According to r2SCAN, Br replacing O (site 1 of 4) in Sr<sub>3</sub>Sn<sub>2</sub>O<sub>7</sub> in Cmcm (1/28 substitution) has a substitution energy E<sub>sub</sub> of 5.14 eV.
According to r2SCAN, W replacing Hf (8-fold site) in Hf<sub>5</sub>Ge<sub>3</sub> in P6<sub>3</sub>/mcm (1/20 substitution) has a substitution energy E<sub>sub</sub> of 1.07 eV.
At the r2SCAN level, Hg replacing Ga in Ba<sub>2</sub>RuIrGa<sub>6</sub> in Fm-3m (1/24 substitution) shows a substitution energy E<sub>sub</sub> of 0.44 eV.
At the HSE06 level, Os replacing Fe in ScFeSi in P4/nmm (1/8 substitution) shows a substitution energy E<sub>sub</sub> of -1.20 eV.
According to r²SCAN+rVV10, Hf substituting for Mn in MnCo2Al4 in R-3m (1 in 6) (remark: doubtful: it includes the strain energy of another functional's geometry) has a substitution energy E<sub>sub</sub> of 0.76 eV.
According to SevenNet-l3i5 (machine-learned potential), Bi substituting for Sb (site 3 of 4) in HgGa4Sb4Te in R3m (1 in 16) has a substitution energy E<sub>sub</sub> of 0.31 eV.
At the HSE06 level, Sb replacing Pd in B2 PdCu (1/16 substitution) shows a substitution energy E<sub>sub</sub> of -0.78 eV.
According to HSE06, Pt replacing Rh (4-fold site) in YRh<sub>6</sub>Si<sub>4</sub> in P-6m2 (1/18 substitution) has a substitution energy E<sub>sub</sub> of -0.02 eV.